Calculated properties

Li₂Cu₂ZrS₄ [C2/m] | r²SCAN | shortest Cu–S distance 2.26 Å | shortest Li–S distance 2.53 Å | shortest Zr–S distance 2.58 Å
Sr₂Ag₅Al₃ [Ibam] | r²SCAN | shortest Ag–Al distance 2.65 Å | shortest Sr–Ag distance 3.24 Å
cubic perovskite SrTcO₃ | r²SCAN | shortest Tc–O distance 1.98 Å | shortest Sr–O distance 2.80 Å
Ti₂Ni₉Sb [P4/mmm] | r²SCAN | minimum Ni–Ni interatomic distance 2.51 Å | shortest Ti–Ni distance 2.52 Å | shortest Ni–Sb distance 2.56 Å
La2Ni3AlSi4 [P-4m2] | r²SCAN | shortest Ni–Si distance 2.35 Å | shortest Al–Si distance 2.50 Å | shortest La–Si distance 3.11 Å
Cs2PbI3Cl [Immm] | r2SCAN+rVV10 | shortest Pb–Cl distance 2.81 Å | shortest Pb–I distance 3.10 Å | shortest Cs–I distance 3.78 Å
MnRh₃Zn₂ [Cmmm] | r²SCAN | shortest Rh–Zn distance 2.58 Å | shortest Mn–Rh distance 2.59 Å
La₂Rh₃PdSi₄ [P4̄m2] | r²SCAN | shortest Rh–Si distance 2.44 Å | shortest Pd–Si distance 2.48 Å | shortest La–Si distance 3.20 Å
C10H28N32O8 [P-1] | r2SCAN+rVV10 | shortest H–O distance 0.98 Å | shortest H–N distance 1.01 Å | shortest O–N distance 1.24 Å | minimum N–N interatomic distance 1.29 Å | shortest C–N distance 1.30 Å
Ag₂AlBS₄ [I4̄] | r²SCAN | shortest B–S distance 1.94 Å | shortest Al–S distance 2.26 Å | shortest Ag–S distance 2.52 Å
orthorhombic Cu₈SiS₆ | r²SCAN | shortest Si–S distance 2.10 Å | shortest Cu–S distance 2.22 Å
Na₃GaS₃ [P2₁/c] | r²SCAN | shortest Ga–S distance 2.22 Å | shortest Na–S distance 2.75 Å
C₁₁H₁₀Cl₂N₂O₄ [P1̄] | r2SCAN+rVV10 | shortest H–O distance 1.00 Å | shortest H–N distance 1.02 Å | shortest C–H distance 1.08 Å | shortest C–O distance 1.23 Å | shortest C–N distance 1.30 Å | minimum C–C interatomic distance 1.38 Å
Zn₂MnSe₃ [Cc] | r²SCAN | shortest Zn–Se distance 2.45 Å | shortest Mn–Se distance 2.52 Å
Fe₅CoSi₂ [P4̄m2] | r²SCAN | shortest Co–Si distance 2.40 Å | shortest Fe–Si distance 2.40 Å | minimum Fe–Fe interatomic distance 2.43 Å
Rb₁₀Te₄Se [I4/m] | r2SCAN+rVV10 | shortest Rb–Se distance 3.51 Å | shortest Rb–Te distance 3.64 Å
Ga3ZrCl7 [Cm] | r2SCAN+rVV10 | shortest Ga–Cl distance 2.41 Å | shortest Zr–Cl distance 2.43 Å
IrPt₅ [Cmmm] | r²SCAN | shortest Ir–Pt distance 2.75 Å | minimum Pt–Pt interatomic distance 2.75 Å
Mn₆Zn₂CN [P4/mmm] | r²SCAN | shortest Mn–N distance 1.96 Å | shortest Mn–C distance 1.97 Å | shortest Mn–Zn distance 2.74 Å
K4TlBr5 [Immm] | r2SCAN+rVV10 | shortest K–Br distance 3.26 Å | shortest Tl–Br distance 3.28 Å
CsAgZnI₄ [P2₁/m] | r2SCAN+rVV10 | shortest Zn–I distance 2.59 Å | shortest Ag–I distance 2.77 Å | shortest Cs–I distance 3.79 Å
Na₆WO₆ [R3̄] | r²SCAN | shortest W–O distance 1.95 Å | shortest Na–O distance 2.25 Å
Zn₂AsI [I4̄2d] | r2SCAN+rVV10 | shortest Zn–As distance 2.36 Å | shortest Zn–I distance 2.87 Å
RbK₂Te₃ [Cmcm] | r2SCAN+rVV10 | minimum Te–Te interatomic distance 3.05 Å | shortest K–Te distance 3.41 Å | shortest Rb–Te distance 3.59 Å